{"compound": "Mn5Si", "space_group": "P-62m", "system": "(10-10) surface, 11.0 Å film", "method": "GGA-PBEsol", "remark": "doubtful", "work function [eV]": 4.2}
{"compound": "Ag7Cu3(110) surface", "space_group": "#123", "system": "6.0 Å thick", "method": "r²SCAN", "work function [eV]": 4.3}
{"compound": "CaBe2Ge2-type CeNi2As2(100) surface", "system": "8.3 Å thick", "method": "r²SCAN", "work function [eV]": 4.1}
{"compound": "Mg4IrRh3(10-10) surface", "space_group": "#166", "system": "3.8 Å thick", "method": "HSE", "work function [eV]": 3.2}
{"compound": "ScAgSn(11-20) surface", "space_group": "#187", "system": "7.0 Å thick", "method": "vdW-DF", "work function [eV]": 3.9}
{"compound": "Ca2Pd3", "space_group": "Cmce", "system": "(110) surface, 9.4 Å film", "method": "HSE", "work function [eV]": 3.4}
{"compound": "Co2Si3(0001) surface", "space_group": "#164", "system": "18.5 Å thick", "method": "r²SCAN", "work function [eV]": 4.8}
{"compound": "Au4CuGa", "system": "thin film exposing the (010) face, thickness ≈ 11 Å, indexed as {001} in the underlying tetragonal cell, Pt substituted for the outermost Au", "method": "HSE", "remark": "doubtful", "work function [eV]": 5.5}
{"compound": "HfTaTi2Se8", "space_group": "#12", "system": "2D slab, 1-layer", "method": "LDA", "remark": "doubtful", "work function [eV]": 5.4}
{"compound": "Nb2Ti3C5", "space_group": "C2/m", "system": "(100) surface, 13.3 Å film", "method": "r2SCAN+SOC", "work function [eV]": 3.9}
{"compound": "Ba2PtAuAl4", "system": "thin film exposing the (010) face, approximately 8 Å thick, indexed in the ordered unit cell, with In on the outermost Al sites", "method": "HISS+SOC", "remark": "doubtful: this k-mesh is coarse for a metal", "work function [eV]": 3.8}
{"compound": "ScAu4(001) surface", "space_group": "#87", "system": "8.1 Å thick", "method": "HSE", "work function [eV]": 4.3}